DFT results

An O atom (of a hydroxyl; neighbours Ga at 1.89 Å (which has 4 O), Zn at 2.03 Å (4 O); H at 0.984 Å; 0.98 Å from the defect) at interstitial H (charge +1; as a hydroxyl; nearest metals Ga at 2.3 Å, Ga at 2.4 Å, Zn at 2.6 Å, Zn at 2.6 Å and Ga at 2.9 Å) in amorphous InGaZnO4 (1 eV broadening, energy scale calibrated to ZnO's measured peak) was studied in r²SCAN with half a core hole (remark: such values missed their lab check; a learned potential made the glass), where its onset of the O K-edge absorption (where the cross-section reaches 0.25 Mb) equals 534.14 eV, its centroid of the O K-edge absorption (over 528 to 548 eV) equals 540.19 eV, its peak energy of the O K-edge absorption (1st of 3 peaks) equals 536.9 eV, its peak energy of the O K-edge absorption (2nd of 3 peaks) equals 539.2 eV and its peak energy of the O K-edge absorption (3rd of 3 peaks) equals 546.4 eV.
An O atom (neighbours Zn at 2.04 Å (which has 5 O), In at 2.06 Å (5 O), In at 2.09 Å (5 O), Zn at 2.10 Å (5 O)) in amorphous In-Zn mixed oxide with a molar In-to-Zn ratio of 1:1 (defect-free, quenched sample 4, 1 eV broadening, energy scale calibrated to ZnO's measured peak) was studied in r²SCAN with a full core hole (remark: such values missed their lab check; a learned potential made the glass), where its onset of the O K-edge absorption (where the cross-section reaches 0.25 Mb) equals 531.75 eV, its centroid of the O K-edge absorption (over 528 to 548 eV) equals 538.49 eV, its peak energy of the O K-edge absorption (1st of 3 peaks) equals 535.4 eV, its peak energy of the O K-edge absorption (2nd of 3 peaks) equals 538.8 eV and its peak energy of the O K-edge absorption (3rd of 3 peaks) equals 541.8 eV.